Simulation summary

aqueous HF + SiF3(Si(GeH3)(SiH3)2) reaction that gives SiF4 + SiH(GeH3)(SiH3)2, 1 M in pure H2O, no dissociation, no explicit solvent waters by DLPNO-CCSD(T)/CBS//B3LYP-D4 plus ωB97M-V/SMD solvation (remark: checked against only a few measurements; the continuum hydrates HF too weakly) => reaction free energy at 25 °C -120.2 kJ/mol
transformation of H2O2 plus SiH(OH)2(NHSiH3) into SiH3(NH2) plus SiH(OH)2(OOH) under aqueous conditions, 1 M in pure H2O, no dissociation, no explicit solvent waters by PBE0-D3(BJ)/SMD//B3LYP-D4 (remark: checked against only a few measurements) => reaction free energy at 25 °C -10.0 kJ/mol
the aqueous reaction S(O)2(OH)(OOH) + SiH(OH)2(GeH3) → H2SO4 + SiH(OH)2(OGeH3), undissociated molecules at 1 mol/L in pure water, no explicit solvent by LC-ωPBE-D3(BJ)/SMD//B3LYP-D4 (remark: checked against only a few measurements) => reaction free energy at 25 °C -493.1 kJ/mol
transformation of HF plus SiF3(CH2Cl) into CH3Cl plus SiF4 under aqueous conditions, 1 M in pure H2O, no dissociation, no explicit solvent waters by PBE0-D3(BJ)/SMD//B3LYP-D4 (remark: checked against only a few measurements; the continuum hydrates HF too weakly) => reaction free energy at 25 °C -117.0 kJ/mol
conversion of CH3COOH and Si(OH)(NHSiH3)3 to Si(OH)(NHSiH3)2(OC(O)(CH3)) and SiH3(NH2) in aqueous medium, 1 M in pure H2O, no dissociation, no explicit solvent waters by ωB97M-V/SMD//B3LYP-D4 (remark: checked against only a few measurements) => reaction free energy at 25 °C -15.2 kJ/mol, electronic energy difference ΔEel (products minus reactants) -13.8 kJ/mol
transformation of HF plus Zn(OH)(SeH)(H2O)2 into ZnF(OH)(H2O)2 plus SeH2 under aqueous conditions, 1 M in pure H2O, no dissociation, no explicit solvent waters by r2SCAN-D4/SMD//B3LYP-D4 (remark: checked against only a few measurements; the continuum hydrates HF too weakly) => reaction free energy at 25 °C 9.6 kJ/mol
the aqueous reaction H2O + H12OSi6 (SMILES O[SiH]1[SiH2][SiH2][SiH2][SiH2][SiH2]1) → SiH(OH)2(SiH2SiH2SiH2SiH2SiH3), undissociated molecules at 1 mol/L in pure water, no explicit solvent by DLPNO-CCSD(T)/CBS//B3LYP-D4 plus ωB97M-V/SMD solvation (remark: checked against only a few measurements) => reaction free energy at 25 °C -72.2 kJ/mol
aqueous reaction C2H8O2Si2 (SMILES C[Si]1(C)O[SiH2]O1) + H3PO4 → Si(CH3)2(OSiH2OH)(OP(O)(OH)2), 1 M in pure H2O, no dissociation, no explicit solvent waters by PBE0-D3(BJ)/SMD//B3LYP-D4 (remark: checked against only a few measurements) => reaction free energy at 25 °C -88.7 kJ/mol
the aqueous reaction H2O2 + Si(OH)3(NHSi(OH)3) → Si(OH)3(NH2) + Si(OH)3(OOH), undissociated molecules at 1 mol/L in pure water, no explicit solvent by ωB97M-V/C-PCM//B3LYP-D4 (remark: checked against only a few measurements) => reaction free energy at 25 °C -21.1 kJ/mol
transformation of H2O plus Hf(OH)3(NHHfF3) into Hf(OH)3(NH2) plus HfF3(OH) under aqueous conditions, 1 M in pure H2O, no dissociation, no explicit solvent waters by DLPNO-CCSD(T)/CBS//B3LYP-D4 plus ωB97M-V/SMD solvation (remark: checked against only a few measurements) => reaction free energy at 25 °C -55.1 kJ/mol
transformation of HF plus Ge(OH)(GeH3)2(OGeH3) into GeH3(OH) plus GeF(OH)(GeH3)2 under aqueous conditions, 1 M in pure H2O, no dissociation, no explicit solvent waters by LC-ωPBE-D3(BJ)/SMD//B3LYP-D4 (remark: checked against only a few measurements; the continuum hydrates HF too weakly) => reaction free energy at 25 °C -34.8 kJ/mol
conversion of In(OH)2(OInF2(H2O))(H2O) into InF2(OOH)(H2O) and In(OH)3(H2O) by reaction with H2O2 in water, 1 M in pure H2O, no dissociation, no explicit solvent waters by ωB97M-V/C-PCM//B3LYP-D4 (remark: checked against only a few measurements) => reaction free energy at 25 °C 61.3 kJ/mol
transformation of Si(NH2)3(OSiH3) plus H2O2 into Si(NH2)3(OOH) plus SiH3(OH) under aqueous conditions, 1 M in pure H2O, no dissociation, no explicit solvent waters by ωB97M-V/C-PCM//B3LYP-D4 (remark: checked against only a few measurements) => reaction free energy at 25 °C 22.0 kJ/mol
transformation of HF plus Si(OH)3(CH2F) into CH3F plus SiF(OH)3 under aqueous conditions, 1 M in pure H2O, no dissociation, no explicit solvent waters by LC-ωPBE-D3(BJ)/SMD//B3LYP-D4 (remark: checked against only a few measurements; the continuum hydrates HF too weakly) => reaction free energy at 25 °C -151.7 kJ/mol
transformation of HF plus Ti(OH)3(OSiF3) into SiF4 plus Ti(OH)4 under aqueous conditions, 1 M in pure H2O, no dissociation, no explicit solvent waters by ωB97M-V/C-PCM//B3LYP-D4 (remark: checked against only a few measurements) => reaction free energy at 25 °C 6.6 kJ/mol
transformation of CH3C(O)OOH plus SiH2(NH2)(SiH3) into CH3COOH plus SiH2(NH2)(OSiH3) under aqueous conditions, 1 M in pure H2O, no dissociation, no explicit solvent waters by ωB97M-V/SMD//B3LYP-D4 (remark: checked against only a few measurements) => reaction free energy at 25 °C -538.1 kJ/mol, electronic energy difference ΔEel (products minus reactants) -546.1 kJ/mol